First-principles data

r²SCAN+SOC gives trigonal InScTe3 (P3m1, no. 156) a CBM effective mass of 0.50 m_0. r2SCAN predicts that cubic PbGe (F-43m, no. 216) (remark: without LO-TO splitting) has a highest phonon wavenumber at q = 0 (without LO–TO splitting) of 183 cm^-1. PBEsol gives α-quartz GeO2 (P3221) (remark: doubtful) a harmonic average of the effective mass of holes over crystal directions of 5.046 m_0. PBEsol predicts that beta1-Ni3Si (biaxially strained by -1% in the (001) plane) (remark: doubtful) has a density of electronic states g(E) within roughly 0.2 eV on either side of the Fermi level of 0.444 states/eV per atom. MACE-MPA-0 (machine-learned potential) gives tetragonal MgGeO2 (P4mm, no. 99) (remark: doubtful: it includes the strain energy of another functional's geometry) a ΔEf of -1.80 eV per atom. PBEsol gives trigonal Al2PSb (P3m1, no. 156) an elastic Debye temperature θD of 357.4 K. GFN1-xTB (tight binding) gives orthorhombic Al4PAs3 (Amm2, no. 38) an atomic volume of 21.5 Å^3/atom. PBE predicts that tetragonal GaInTe2 (P4/mmm, no. 123) has a ΔEf of -0.24 eV per atom. PBE gives Ni4SiGe3 (Pm) (at 6 GPa) an atomic volume of 12.9 Å^3/atom. PBEsol predicts that orthorhombic Al6CuAg2NiCo2 (Pmm2, no. 25) has a theoretical electronic band gap of 0.00 eV. r2SCAN predicts that hexagonal HgLa2 (P63/mmc, no. 194) has a density of electronic states g(E) within roughly 0.2 eV on either side of the Fermi level of 1.186 states/eV per atom. LDA predicts that orthorhombic AlMo2W (Ama2, no. 40) (uniaxial ε_[001] = +2.4%, ε⊥ = 0) has a density of electronic states g(E) within roughly 0.2 eV on either side of the Fermi level of 0.457 states/eV per atom. LDA gives monoclinic GeSi5 (P2/m, no. 10) (at 2 gigapascals) a harmonic average of the effective mass of holes over crystal directions of 0.205 m_0. LDA gives tetragonal Co2IrTa (P4/mmm, no. 123) a ΔEf of -0.45 eV per atom. PBE gives hexagonal HgCdTe2 (P-6m2, no. 187) (at 2 gigapascals) (remark: doubtful) a density of electronic states g(E) within roughly 0.2 eV on either side of the Fermi level of 0.261 states/eV per atom. PBEsol predicts that a 2D sheet of RbF (fixed CsF cell) has an average nearest-neighbor distance ⟨dNN⟩ of 2.672 Å, a thickness t measured between outermost atomic centres of 2.753 Å and a mean Rb-site bond distance (CN = 5) of 2.867 Å.